Simulation summary

HfCl4 adsorbed on a full inhibitor layer of aniline (bound by aniline + OH* → C6H6N* + H2O; 3.6 per nm²), less one molecule per cell, on wurtzite-type CoO(0001) surface with a bridging OH coverage of 5.7 nm⁻² (model of the native oxide of Co) (1.40 nm² surface unit cell) was studied in r2SCAN+rVV10, where its shortest distance from the molecule's Cl to the surface's Co equals 2.32 Å, its shortest distance from the molecule's Hf to the surface's O equals 2.04 Å, its height of the precursor's Hf above the undisturbed layer's top heavy atom equals -2.3 Å and its net Bader charge of the adsorbed molecule equals -0.17 e.

gaseous Mo(CO)2 (name: dicarbonylmolybdenum) was studied in r2SCAN-D4//ωB97X-D3(BJ) (remark: the singlet is spin-contaminated, so the true gap may differ much; a ground state's spin is unsure), where its electronic energy of the singlet relative to the triplet equals 0.10 eV.

the reaction HCN* → CH* + N* on Si-terminated PtSi(011) (axes b < a < c) was studied in harmonic transition-state theory on RPBE//rev-vdW-DF2 (remark: the surface itself rearranges; a much lower path may exist), where its log10 of the forward rate constant in s⁻¹ (200 °C) equals -10.9, its log10 of the forward rate constant in s⁻¹ (300 °C) equals -6.8, its log10 of the forward rate constant in s⁻¹ (400 °C) equals -3.9 and its log10 of the reaction probability per collision from the gas (300 °C) equals -17.3.

Within ωB97M-V/SMD//B3LYP-D4 with 12 explicit outer waters and a learned potential's vibrations, the aqueous conversion of [Sc(HPO4)(H2O)5]⁺ (capped trigonal prismatic, singlet, ligand bound by 2 phosphoryl O, protonated at phosphoryl O) to [Sc(HPO4)(H2O)6]⁺ (capped octahedral, singlet, ligand bound by 1 phosphoryl O, protonated at phosphoryl O) (balanced by liquid water; ligand, in any protonation state: phosphate) (remark: not checked against measurements; unsure by about 10 kJ/mol) is found to have a standard Gibbs energy change at 25 °C of 6.0 kJ/mol.

Within hybrid DFT (HSE06), vanadium (V, which isn't a vacancy) on Al's site in zinc-blende AlAs (space group F-43m) (remark: this method missed its lab check) is found to have a highest stable charge of 0.00 e and a lowest stable charge of -1 e.

Within PBEsol + Landauer transport, the Σ9 (111)/(-1-15)[1-10] asymmetric tilt grain boundary in bcc Mo (remark: the same calculation in r2SCAN missed its lab check) is found to have a specific resistance of 1.04 fΩ m², a mean electron reflection probability (incident from the (111) grain) of 56.5 %, a mean electron reflection probability (incident from the (-1-15) grain) of 57.1 % and a Landauer conductance per area of 0.5452 ×10¹⁵ S/m².

Within r2SCAN+rVV10, atomic F adsorbed on TiN(111), with a full layer of O in the places of the next N, and H on one O in three (coverage 1.08 per nm²) (remark: an idealized termination; a bond of the surface opens) is found to have a net Bader charge on the adsorbate of -0.65 e, a work function change on adsorption of 0.25 eV and a magnitude of the adsorbate's Hirshfeld spin moment of 0.00 μB.

Within ωB97M-V//ωB97X-D3(BJ), the splitting of a free HfClBr molecule into neutral HfCl and Br fragments (remark: not checked against measurements; spin-contaminated) is found to have a bond dissociation energy at 0 K of 4.49 eV.

Within CCSD(T)//ωB97X-D3(BJ), dissociative ionization of gaseous SiO by electron impact to form Si⁺ + O + 2 e⁻ (remark: not checked against measurements) is found to have a thermochemical threshold energy at 0 K of 16.24 eV.

Mg-doped m-Hf0.5Zr0.5O2 (P21/c), 3.12 cat% Mg, with 1.56% compensating O vacancies (on a (001) polar-phase template at 0% epitaxial strain, in its own energetically favored orientation, one Zr16Hf15MgO63 quasirandom configuration) was studied in r2SCAN+rVV10 (remark: not checked against measurements), where its shortest edge of the pseudocubic cell equals 5.038 Å, its middle edge of the pseudocubic cell equals 5.241 Å and its longest edge of the pseudocubic cell equals 5.267 Å.

a free-standing (101) film of 6 cation layers cut from tetragonal (P42/nmc) HfO2 (indexed on a 3.6 × 3.6 × 5.2 Å cell, 1×2 cell, bare, doped with 2 Al for Hf and 1 O vacancy per 89 Å² cell, dopants in the second cation layer) was studied in r2SCAN on r2SCAN+rVV10 geometries (remark: not checked against measurements; the doped film is only metastable), where its solution energy (taking up corundum and giving off monoclinic HfO2) equals 0.220 eV per Al and its change on doping in the vacuum-level step (face near the dopants minus far face) equals -0.80 eV.

An In atom (bonded to 6 O; to 5 O without the defect; 3.57 Å from the defect) at interstitial H (charge -1; as a hydroxyl; nearest metals Zn at 2.4 Å, Ga at 2.5 Å, In at 2.7 Å, In at 2.7 Å and In at 2.7 Å) in amorphous In-Ga-Zn oxide (In:Ga:Zn = 2:1:3) was studied in DFT (r2SCAN) (remark: such values missed their lab check, which had only other elements; a learned potential made the glass; metals trap two of the electrons, and in HSE06 such forms are almost never as stable as charge +1; includes a lasting rearrangement of the glass), where its quadrupole coupling C_Q of ¹¹⁵In equals -72 MHz and its field-gradient asymmetry η equals 0.65.

the gas-phase ion-pair formation e⁻ + BCpCl2 → BCpCl⁺ + Cl⁻ + e⁻ was studied in CCSD(T)//ωB97X-D3(BJ) (remark: not checked against measurements), where its thermochemical threshold energy at 0 K equals 6.56 eV.

Within B2GP-PLYP-D3(BJ)//ωB97X-D3(BJ), the gas-phase dissociation SiMe3(NiPr2) → SiMe3 + NiPr2 (remark: not checked against measurements) is found to have a bond dissociation energy at 0 K of 3.92 eV.

The twin lamella three spacings thick on (111) in BeTe (space group F-43m) (both faces together, repeated every 59 Å) was studied in DFT (r2SCAN) (remark: not checked against measurements), where its calculated band gap without the fault equals 2.376 eV.

A Hf atom (bonded to 7 O at 2.09 to 2.27 Å; 2.3 Å from the defect's centre; 2.8 Å into the orthorhombic Hf0.5Zr0.5O2 from the electrode's outer plane that the polarization points away from) at an O vacancy (3.9 Å into the orthorhombic Hf0.5Zr0.5O2 from the electrode's outer plane that the polarization points away from) in a stack of slab of orthorhombic Hf0.5Zr0.5O2 between the (001) faces of two tungsten electrodes, with a further 6.0 O atoms per square nanometre was studied in PBEsol ΔSCF on r2SCAN geometries (remark: atoms' shifts narrowly missed their lab check; one small model of the interface; the stack has a lower, rebuilt form; includes a wider rearrangement of the stack; a final state screened by an electron from the metal, up to 1 eV under the poorly screened one; the frozen core made Hf's shifts 21% too large in test molecules), where its core-level Hf 4f binding-energy shift (relative to the same atom without the defect) equals -0.05 eV, its initial-state part of the Hf 4f shift (relative to the same atom without the defect) equals 0.23 eV and its final-state (screening) part of the Hf 4f shift (relative to the same atom without the defect) equals -0.28 eV.

one zinc atom incorporated on the nickel sublattice of NiSi at 0.3 Å below the Ni/Si-terminated (111) face (indexed with b < a < c, Zn off-site after relaxation) was studied in RPBE on rescaled rev-vdW-DF2 geometries (remark: the same calculation in rev-vdW-DF2 missed its lab check on pure metals), where its substitution energy (Zn taken from solid Zn, Ni returned to ferromagnetic solid Ni) equals 0.87 eV and its segregation energy (from the like site 4.0 Å deep, negative if this site is favored) equals -1.12 eV.

Within DFT (r2SCAN), the 13 O atoms (those within 4 Å of the defect) at interstitial H (charge -1; as H on metal; nearest metals Ga at 1.6 Å, Zn at 2.1 Å, Ga at 2.6 Å, Zn at 2.7 Å and Ga at 3.1 Å) in amorphous In-Ga-Zn oxide (In:Ga:Zn = 1:1:2) (remark: not checked against measurements; a learned potential made the glass; usually not the lowest form at this charge; without the cell's charged background, about 0.2 eV higher per unit of positive charge) is found to have a mean initial-state O 1s binding-energy shift (relative to the same atoms without the defect) of -0.07 eV.

Within scalar-relativistic CCSD(T), a free pair of neutral beryllium and zirconium atoms (most stable electronic state found, E = 0 for the dissociated atoms) (remark: not checked against measurements) is found to have an interaction energy (0.1 Å apart) of 10964.0 eV, an interaction energy (0.125 Å apart) of 7564.6 eV, an interaction energy (0.15 Å apart) of 5465.0 eV, an interaction energy (0.2 Å apart) of 3174.5 eV, an interaction energy (0.25 Å apart) of 2057.2 eV and an interaction energy (0.3 Å apart) of 1418.9 eV.

Within HSE06 on r2SCAN+rVV10 geometries, layered hexagonal (held flat) ZnO with uncompensated vacancies on 4.17% of the O sites (relaxed lattice, Zn48O46 simulation cell) (remark: not checked against measurements) is found to have an energy relative to the wurtzite phase of 138.0 meV per formula unit.

Within CCSD(T)//ωB97X-D3(BJ), dissociative electron ionisation of an isolated C2F5Cl molecule giving neutral CF2ClCF2, F⁺ and 2 outgoing electrons (parent molecule: chloropentafluoroethane) is found to have a thermochemical threshold energy at 0 K of 22.64 eV.

Within PBE0-D3(BJ)//ωB97X-D3(BJ), the gas-phase dissociative electron attachment e⁻ + CF3CF2CHF2 → CHF2CFCF3 + F⁻ (parent molecule: 1,1,1,2,2,3,3-heptafluoropropane) (remark: not checked against measurements) is found to have a thermochemical threshold energy at 0 K of 1.56 eV.

the reaction HF + B(NH2)2(NHB(OH)(NH2)) → B(NH2)3 + BF(OH)(NH2) in aqueous solution (purely implicit solvation in pure water, undissociated molecules at 1 M) was studied in LC-ωPBE-D3(BJ)/SMD//B3LYP-D4 (remark: ωB97M-V favors borates' fluorination far too much, to judge by measurements; the continuum hydrates HF too weakly), where its Gibbs energy of reaction at 25 °C equals -59.2 kJ/mol.

Within RPBE on r2SCAN+rVV10 geometries, one rhodium atom on an unsupported, defect-free monolayer of GaS (remark: the same calculation in r2SCAN+rVV10 missed its lab check; may not be converged) is found to have an energy relative to the free atom (at the transition state for passing through) of -1.49 eV.

The reaction N-H* + MoO2Cl2 → N-MoO2Cl* + HCl at a full inhibitor layer of acetylacetone (enol) (bound by Hacac + NH2* → C5H7O2* + NH3; 3.4 per nm²), less one molecule per cell, on non-crystalline Si3N4 with 4.3 surface NH2 and 4.3 surface NH per square nanometer (1.16 nm² slab cell, gas phase at 10 Pa) was studied in transition-state theory on r2SCAN+rVV10 (remark: not checked against measurements; its edge-sharing tetrahedra may be unusually reactive; one patch of a glass that a learned potential made; the slab has a lower form; with estimated vibrations), where its Arrhenius activation energy of the reaction from the adsorbed state (400 °C) equals 1.16 eV, its log10 of the prefactor of the reaction from the adsorbed state in s⁻¹ (400 °C) equals 13.2, its log10 of the rate constant of the reaction from the adsorbed state in s⁻¹ (400 °C) equals 4.5, its log10 of the reverse rate constant in s⁻¹ (400 °C) equals 12.0 and its log10 of the reaction probability per collision (400 °C) equals -6.3.

Within hybrid DFT (HSE06), Fe on Si's site in zinc-blende SiGe (space group F-43m) (an ordered alloy, net spin 5 μB at charge -1 and 4 μB at charge -2) (remark: such values missed their lab check) is found to have an emission width at 0 K (electron capture at charge -1) of 0.07 eV and an emission width at 0 K (hole capture at charge -2) of 0.07 eV.

Within HISS, near-interfacial V_O in an amorphous HfO2/In3GaZn2O8 bilayer, both layers amorphous (d = 0.5 Å from interface 1 into a-In3GaZn2O8, first shell 1 Ga / 1 Hf / 1 Zn, E_F = E_V (a-In3GaZn2O8), μ ref. O2 molecule) (remark: one site in one model; a lower structure may be missing; not checked against measurements) is found to have a formation energy (charge +2) of -0.56 eV.

CH2CH* → CH2C* + H* on Ru(0001) was studied in r2SCAN+rVV10//rev-vdW-DF2 (remark: the same calculation in rev-vdW-DF2 missed its lab check), where its activation barrier from the adsorbed reactant equals 0.09 eV.

Pca2_1 ZrO2:(Al,Ce) with 6.25% Al and 3.12% Ce on the cation sublattice and 1.56% charge-compensating V_O on the O sublattice (fully relaxed, one Zr29Al2CeO63 special quasirandom structure (SQS), single-domain, x_1 along the long axis and x_3 along P, with P referenced to fluorite) was studied in hybrid DFT (HSE06) (remark: not checked against measurements), where its elastic constant C44 equals 79 GPa, its elastic constant C55 equals 55 GPa and its elastic constant C66 equals 96 GPa.

Within r2SCAN+rVV10, the band of the antisymmetric deformation of CH3 bonded to C (2 modes per cell) at the reacting site after the step EtSH → SEt* + H* (EtSH dissociates at a bond to H) on bare copper (111) substrate (0.9 nm² supercell) (remark: not checked against measurements; the product may have lower forms) is found to have an infrared intensity (per cell, field normal to the surface) of 7.7 km/mol.

A Ti_i center in m-HfO2 (M_tot = 0 μ_B at q = +2, M_tot = 1 μ_B at q = +1) was studied in DFT (r2SCAN) (remark: the spin is unsure; this method missed its lab check), where its transition level above valence band (+2/+1) equals 3.31 eV and its transition level below conduction band (+2/+1) equals 1.28 eV.

A surface O atom (bonded to H and Si, and to Zr of the adsorbate; donating an H bond to O; 0.1 Å above the adsorbate-free surface's top heavy atom; one of 2 alike) beside intact adsorbed ZrCl4 on α-quartz SiO2(0001) with 9.7 geminal silanols per nm² (coverage 0.70 per nm²) was studied in r2SCAN on r2SCAN+rVV10 geometries, where its Bader charge of O (ground state) equals -1.50 e, its Bader charge of O (with the core hole, counting its charge) equals -0.91 e and its range of the initial-state O 1s shifts over the like atoms (highest less lowest) equals 0.05 eV.